First-principles data

Within SevenNet-l3i5 (machine-learned potential), TiAl₅ (Cm) is found to have a volume of 16.2 Å³ per atom.
ScBr₂I (C2/m) (at 2 gigapascals) was studied in HSE06+D3(BJ), where its calculated smallest direct gap equals 2.793 eV.
CaZnBr₂ (R3̄m) (cell parameters taken from CaHgBr₂) was studied in DSH, where its calculated band gap equals 3.98 eV.
Within r²SCAN, Ta₂MoC₂Si (I4mm) is found to have a volume of 13.4 Å³ per atom.